Calculated properties

CH₃CHCH* on Ru(0001) was studied in rev-vdW-DF2, where its total net Bader charge summed over the adsorbate atoms equals -0.41 e, its ΔWF on adsorption, 1.02 nm² per adsorbate equals -0.51 eV and its largest harmonic frequency of the adsorbed species equals 3006 cm^-1.
AlHMe2 adsorbed on α-cristobalite SiO2(101) with 4.9 single silanols per nm² (associative (non-dissociative) adsorption at 0.61 nm⁻²) was studied in r2SCAN+rVV10, where its q_ads (Bader, net) equals 0.10 e and its ΔE_vac on adsorption equals 0.15 eV.
Within rev-vdW-DF2, Mo((CH3)3CN)2(N(CH3)2)2 adsorbed on Mo(110) precovered with 3.4 N(CH3)2 per nm² (1.75 nm² cell) is found to have a total net Bader charge summed over the adsorbate atoms of -0.06 e, a ΔΦ_ads of -0.05 eV and a largest harmonic frequency of the adsorbed species of 3035 cm^-1.
Within r2SCAN+rVV10, B2H6 adsorbed on Ir(111), with a quarter layer of O in fcc hollows (2×2) (coverage 0.98 per nm², intact) (remark: at best metastable, as a reacted form is lower in r2SCAN+rVV10) is found to have a q_ads (Bader, net) of -0.02 e and a change in work function on adsorption (ΔΦ) of -0.13 eV.
N(CH₃)₃* on AlF-precovered Rh(111), 11.9 AlF nm⁻² (lateral cell area: 1.01 nm²) was studied in rev-vdW-DF2 (remark: the search may have missed a lower arrangement of the layer), where its total net Bader charge summed over the adsorbate atoms equals 0.04 e, its ΔΦ_ads equals -0.24 eV and its largest harmonic frequency of the adsorbed species equals 3018 cm^-1.